unsupported 6-cation-layer ZrO2 (100) slab cleaved from the cubic Fm-3m phase, unpassivated, symmetry enforced by HSE06 on r²SCAN+rVV10 geometries (remark: this method missed its lab check; keeps its phase only while its symmetry is held; the k-mesh can miss a band edge) -> ionisation energy (from the bulk band edge, mean of both faces) 8.64 eV
free-standing (110) slab of monoclinic (P21/c) Hf0.5Zr0.5O2 with 8 cation layers, 38 Å² in-plane cell with alternate Hf and Zr layers, 3 O removed and 3 NH substituted at each of the two surfaces by r²SCAN+rVV10 (remark: not checked against measurements; sensitive to the arrangement of H; the k-mesh can miss a band edge) -> ionisation energy (mean of both faces) 5.08 eV, electron affinity (mean of both faces) 1.38 eV, calculated band gap (counting any surface states) 3.71 eV
freestanding (001)-oriented tetragonal HfO2 (P42/nmc) thin film with a thickness of 6 cation layers, NH3 adsorbed on both surfaces at 1 per 25 Å² each, indexed to lattice parameters 3.6, 3.6 and 5.2 Å by HSE06 on r²SCAN+rVV10 geometries (remark: not checked against measurements; the film left that phase as it relaxed, and what it became depends on the search; sensitive to the arrangement of H; the k-mesh can miss a band edge) -> ionisation energy (mean of both faces) 6.62 eV, electron affinity (mean of both faces) 1.37 eV, calculated band gap (counting any surface states) 5.26 eV
free-standing (0001)-cut membrane of corundum-structured Al2O3 (R-3c) comprising 8 cationic layers, H2O adsorbed on both surfaces at 3 per 20 Å² each, indexed to lattice parameters 4.8, 4.8 and 13.0 Å by r²SCAN+rVV10 (remark: the same calculation in HSE06 missed its lab check; sensitive to the arrangement of H; the k-mesh can miss a band edge) -> ionisation energy (from the bulk band edge, mean of both faces) 5.71 eV
free-standing (110)-cut membrane of rutile-structured TiO2 (P42/mnm) comprising 4 cationic layers, 1 adsorbed H2O per face in a 2×1 cell (38 Å²) by r²SCAN+rVV10 (remark: the same calculation in HSE06 missed its lab check; sensitive to the arrangement of H; the k-mesh can miss a band edge) -> ionisation energy (from the bulk band edge, mean of both faces) 6.36 eV